Calculated properties

1. monoclinic Al₂CaO₅Sr (Cm, monoclinic): DFT-HSE06 mean distance from Ca to its 7 nearest neighbours 2.471 Å, mean distance from Sr to its 7 nearest neighbours 2.508 Å